crystal  case  functional  reverse activation barrier from the separately adsorbed products [eV]  energy of the transition state less that on the clean surface, both relative to the gas [eV]
CH3CH2OH(ads) → CH3CH2O(ads) + H(ads) on Mo(110) at a CO precoverage of 10.7 nm⁻²  cell cross-section 1.12 nm^2  RPBE//rev-vdW-DF2  1.25  1.53